{"compound": "GaP", "system": "interstitial gold atom, in the growth that favours it most, with chemical potentials relative to the elements of 0 eV for Au", "method": "r2SCAN with HSE06 band edges", "remark": "a lower state may be missing; the defect may not keep this charge in a larger cell; not checked against measurements", "formation energy (charge +2, Fermi level at VBM) [eV]": 2.45}
{"compound": "RhSi", "space_group": "Pnma, No. 62", "system": "V_Si–Ar complex, Ar next to 6 Rh and 4 Si", "method": "DFT-r2SCAN", "remark": "rough, from a coarse k-mesh", "relaxation volume ΔV_rel [Å³]": 11.2}
{"compound": "gaseous BCl3(NMe3)", "system": "name: trichloro(trimethylamine)boron", "method": "CCSD(T)//ωB97X-D3(BJ)", "remark": "not checked against measurements; the ion is at best metastable; a dipole-bound anion wouldn't show in this basis", "adiabatic electron affinity (optimised anion fragmented but still loosely held together) [eV]": -0.69}
{"compound": "copper occupying nickel sites at a Σ7 (321)/[-111] symmetrical tilt boundary in NiAl with the CsCl structure", "system": "1.09 solute atoms per nm²", "method": "DFT-PBEsol", "remark": "not checked against measurements", "most-stable-site segregation energy, bulk NiAl same-site reference, negative when bound [eV]": -0.29}
{"compound": "bare Ru(0001)", "system": "band of the skeletal bend at C bonded to O and W (mixed with the skeletal bend at W bonded to four C and four Ru; the lower in wavenumber of 2 such; 2 modes per cell) at the reacting site after the step W(CO)5* → W(CO)4* + CO* (earlier: W(CO)6 dissociates at its bond to CO), 1.0 nm² cell", "method": "r2SCAN+rVV10", "remark": "the product may have lower forms", "relative contribution of the named vibration to the band [%]": 36}
{"compound": "Ti(CH2)(CH3) on the Si/Ti-terminated C54 TiSi2(131) surface (a < b < c setting)", "method": "RPBE//rev-vdW-DF2", "remark": "the same calculation in rev-vdW-DF2 missed its lab check", "E_form (ref. Ti(s), CH4(g), H2(g)) [eV]": 0.79}
{"compound": "GaN", "system": "manganese dopant on a gallium site paired with a missing nitrogen atom, charge +1, spin 2, about Cs symmetry, nucleus: Ga with 4 N at 1.94 to 1.98 Å, 3.19 Å from the atom with the most spin, mean of 2 alike", "method": "PBEsol on HSE06 geometries", "remark": "the isotropic part lacks core polarization", "Fermi contact term for ⁶⁹Ga [MHz]": 19.8, "axial hyperfine coupling constant b of ⁶⁹Ga (with A∥ = a + 2b) [MHz]": 1.48}
{"compound": "W diffusing along a symmetric Σ5 (210)[001] tilt boundary in BCC molybdenum", "method": "RPBE", "remark": "the same calculation in r2SCAN missed its lab check", "substitutional tungsten energy relative to the most stable tungsten state there [eV]": 0.00, "relative energy of the W interstitial or interstitialcy, referenced to the most stable W state there [eV]": 1.99}